According to DFT-PBE, a sheet of PbSnO2 (+2% uniaxial strain in its plane, at right angles to a shortest lattice vector, other dimensions held) has an average nearest-neighbour interatomic distance of 2.233 Å, a thickness excluding van der Waals radii of 2.430 Å, a d_min(Sn–first shell) of 2.190 Å and a longest center-to-vertex distance in the Sn coordination polyhedron of 2.302 Å.